compound; symmetry; theory; result
KAgSiAs2; Cmme; r2SCAN+rVV10; "field gradient Vzz (Si) 0.30 ×10²¹ V/m²; field gradient's asymmetry (Si) 0.36; field gradient Vzz (As) -11.5 ×10²¹ V/m²; field gradient's asymmetry (As) 0.51; quadrupole coupling size (As) 86.4 MHz; highest NQR line (As) 45.1 MHz"
orthorhombic Ca2MnGaSe5; Cmc21; HSE06 hybrid DFT; calculated band gap 0.0 eV
monoclinic Ca2CoSbO6; P21/m; r2SCAN+U; distance to the next valence band of its spin 0.00 eV
L12 FePd3; -; r2SCAN meta-GGA; "plasma frequency 5.62 eV; rms Fermi velocity 6.22 ×10⁵ m/s; resistivity times mean free path 12.6 ×10⁻¹⁶ Ω m²; spin polarisation of current 66 %"
Sc2Pt2InGa3; Cm; r2SCAN meta-GGA; mean interband ε2 from 800 to 2500 nm 28
TiPt4; P4/mmm; r2SCAN meta-GGA; "elastic constant (C11) 358 GPa; elastic constant (C12) 211 GPa; elastic constant (C13) 203 GPa; elastic constant (C33) 359 GPa; elastic constant (C44) 120 GPa; elastic constant (C66) 141 GPa"
tetragonal CaScMo2O8; I-4; r2SCAN+U; largest spin moment within a sphere 0.46 μB
rhombohedral CaAg2Au4Ge; R-3m; r2SCAN meta-GGA; "mean Bader charge (Ca) 1.42 e; mean Bader charge (Ag) 0.10 e; mean Bader charge (Au) -0.53 e; mean Bader charge (Ge) 0.49 e"
rhombohedral Zr2CSb; R-3m; r2SCAN meta-GGA; "states at the Fermi level per eV per atom of its element (Zr 4d) 0.61; states at the Fermi level per eV per atom of its element (C 2p) 0.097; states at the Fermi level per eV per atom of its element (Sb 5s) 0.021; states at the Fermi level per eV per atom of its element (Sb 5p) 0.62"
monoclinic C12H14Cl2N2Zn; C2/c; r2SCAN+rVV10; volume 10 Å³/atom
Y2RuIr3Ga4; P-4m2; r2SCAN meta-GGA; "mean Bader basin volume (Y) 15.4 Å³; mean Bader basin volume (Ru) 19.6 Å³; mean Bader basin volume (Ir) 25.1 Å³; mean Bader basin volume (Ga) 13.7 Å³"
monoclinic Sb2AsSe2; C2/m; r2SCAN+rVV10; "mean Bader basin volume (Sb) 25.1 Å³; mean Bader basin volume (As) 25.6 Å³; mean Bader basin volume (Se) 28.6 Å³"